Computed values

With PBEsol ΔSCF on r2SCAN+rVV10 geometries, we obtain for a surface Rh atom (bonded to 9 Rh, and to Si and Br of the adsorbate; 0.2 Å above the adsorbate-free surface's top heavy atom) beside reacted SiBr4 (split into BrSi (on Rh) and 3 × Br (on Rh)) on uncovered (111) face of rhodium (adsorbed at a surface density of 1.01 × 10¹⁴ per cm²) (remark: its lab check passed, but had no case like this; other products may be lower) an EB(Rh 3d5/2) (EF = 0, calibrated to one experimental line) of 306.94 eV and a Rh 3d5/2 chemical shift referenced to the substrate's own Rh 3d5/2 line of -0.28 eV.